| crystal | system | method | remark | result |
|---|---|---|---|---|
| low-density a-SiO2 | one Ne atom, at the migration bottleneck of one glass model, inside a ring with 9 Si and 9 O members, centred 2.68 Å from the nearest atom before gas insertion, tightest contact 2.74 Å from guest Ne to host O | transition-state theory on r²SCAN+rVV10 | not checked against measurements; the glass is a bond-switching model; may be far too high, as there is hardly a barrier; uncertain by an order of magnitude or more; a real film may be far more permeable | log10 of the permeability in mol/(m s Pa) (that cell's, dilute gas, 25 °C) -12.3; log10 of the permeability in mol/(m s Pa) (that cell's, dilute gas, 200 °C) -12.5; log10 of the permeability in mol/(m s Pa) (that cell's, dilute gas, 400 °C) -12.6; log10 of the permeability in mol/(m s Pa) (that cell's, dilute gas, 900 °C) -12.7 |
| Si27C18O45H54 model of porous organosilicate glass (SiCOH) with two methyls for every three silicon atoms | one CO2 molecule, diffusion bottleneck in a single cell, its center 2.5 Å from the closest atom of the guest-free glass, closest contact d(O–H) = 2.64 Å | transition-state theory on r²SCAN+rVV10 | not checked against measurements; the glass is a bond-switching model; may hold only below about 10^5 Pa; one of the path's saddles is unconfirmed, so the barrier may be too low; uncertain by an order of magnitude or more; a real film may be far more permeable | log10 of the permeability in mol/(m s Pa) (that cell's, dilute gas, 25 °C) -10.0 |
| amorphous SiOCN (hydrogen content 11 at.%, cell composition Si40O40N18C10H14) | one Ar atom | transition-state theory on rev-vdW-DF2 on r²SCAN+rVV10 geometries | not checked against measurements; the glass is a bond-switching model; may hold only below about 10^5 Pa; uncertain by an order of magnitude or more; a real film may be far more permeable | log10 of the permeability in mol/(m s Pa) (dilute gas, 25 °C, median over 5 cells) -34.4 |
| amorphous SiO2 with one OH group to six Si (modelled as Si36O75H6) | one CO2 molecule, at one cell's bottleneck, centred 2.14 Å from the nearest atom of the undisturbed glass, closest contact O to H 1.83 Å | transition-state theory on r²SCAN+rVV10 | not checked against measurements; the glass is a bond-switching model; may hold only below about 10^4 Pa; a lower path may be missing; uncertain by an order of magnitude or more; a real film may be far more permeable | log10 of the permeability in mol/(m s Pa) (that cell's, dilute gas, 25 °C) -19.8 |
| amorphous silicon oxycarbide with 9% C and no H (modelled as Si42C10O64) | one Kr atom, at one cell's bottleneck, in a ring of 9 Si and 9 O atoms, centred 2.46 Å from the nearest atom of the undisturbed glass, closest contact Kr to O 2.66 Å | transition-state theory on r²SCAN+rVV10 | not checked against measurements; the glass is a bond-switching model; may hold only below about 10^4 Pa; uncertain by an order of magnitude or more; a real film may be far more permeable | log10 of the permeability in mol/(m s Pa) (that cell's, dilute gas, 25 °C) -29.2 |
| OSG network (SiCOH) of composition Si32C16O48H32 whose bridging units are 25% CH2 | one HCl molecule, diffusion bottleneck in a single cell, its center 1.45 Å from the closest atom of the guest-free glass, closest contact d(H–O) = 1.93 Å | transition-state theory on r²SCAN+rVV10 | not checked against measurements; the glass is a bond-switching model; what the saddle joins is unconfirmed; a lower path may be missing; the top is approximate, as no saddle converged; uncertain by an order of magnitude or more; a real film may be far more permeable | log10 of the permeability in mol/(m s Pa) (that cell's, dilute gas, 200 °C) -20.9; log10 of the permeability in mol/(m s Pa) (that cell's, dilute gas, 400 °C) -19.2 |
| organosilica glass (SiCOH) with Si:CH3 = 3:1 (model composition Si30C10O55H30) | one HF molecule | transition-state theory on rev-vdW-DF2 on r²SCAN+rVV10 geometries | not checked against measurements; the glass is a bond-switching model; may hold only below about 10^3 Pa; uncertain by an order of magnitude or more; a real film may be far more permeable; in some cells a lower path may be missing, or the gas only turns or shifts at the saddle | log10 of the permeability in mol/(m s Pa) (dilute gas, 25 °C, median over 5 cells) -12.4 |
| PSG with a 1:8 P:Si atomic ratio (modeled as Si32P4O74) | one HCl molecule | transition-state theory on rev-vdW-DF2 on r²SCAN+rVV10 geometries | not checked against measurements; the glass is a bond-switching model; for the intact gas, which may also react with the glass; uncertain by an order of magnitude or more; a real film may be far more permeable; in some cells a lower path may be missing | log10 of the permeability in mol/(m s Pa) (dilute gas, 200 °C, median over 5 cells) -28.5; log10 of the permeability in mol/(m s Pa) (dilute gas, 400 °C, median over 5 cells) -24.4; log10 of the permeability in mol/(m s Pa) (dilute gas, 900 °C, median over 5 cells) -20.3 |
| amorphous SiBCN (hydrogen content 8 at.%, cell composition Si28B24N54C8H10) | one triplet O2 molecule | transition-state theory on rev-vdW-DF2 on r²SCAN+rVV10 geometries | not checked against measurements; the glass is a bond-switching model; the search can miss sites where the gas takes an electron or reacts; for the intact gas, which may also react with the glass; may be too low, as a cell with no path isn't counted; uncertain by an order of magnitude or more; a real film may be far more permeable; in some cells another electronic state may be lower, or the gas reacts beyond the saddle, or counted from a lower form of the glass, or the gas is partly an ion, which semilocal DFT favours, or some of the gas's spin passes to the glass | log10 of the permeability in mol/(m s Pa) (dilute gas, 200 °C, median over 4 cells) -28.2; log10 of the permeability in mol/(m s Pa) (dilute gas, 400 °C, median over 4 cells) -24.3 |
| non-crystalline SiC hydrogenated to 42 at.% H (cell formula Si40C44H60) | one triplet O2 molecule, diffusion bottleneck in a single cell, its center 1.3 Å from the closest atom of the guest-free glass, closest contact d(O–H) = 2.06 Å | transition-state theory on r²SCAN+rVV10 | not checked against measurements; the glass is a bond-switching model; the search can miss sites where the gas takes an electron or reacts; uncertain by an order of magnitude or more; a real film may be far more permeable | log10 of the permeability in mol/(m s Pa) (that cell's, dilute gas, 25 °C) -28.6; log10 of the permeability in mol/(m s Pa) (that cell's, dilute gas, 200 °C) -23.6; log10 of the permeability in mol/(m s Pa) (that cell's, dilute gas, 400 °C) -21.0 |
| a-HfSiO4 | one Ne atom | transition-state theory on PBE0-D3(BJ) on r²SCAN+rVV10 geometries | not checked against measurements; a learned potential made the glass; uncertain by an order of magnitude or more; a real film may be far more permeable; in some cells the top is approximate, as no saddle converged | log10 of the permeability in mol/(m s Pa) (dilute gas, 25 °C, median over 5 cells) -30.6; log10 of the permeability in mol/(m s Pa) (dilute gas, 200 °C, median over 5 cells) -24.4; log10 of the permeability in mol/(m s Pa) (dilute gas, 400 °C, median over 5 cells) -21.3; log10 of the permeability in mol/(m s Pa) (dilute gas, 900 °C, median over 5 cells) -18.1 |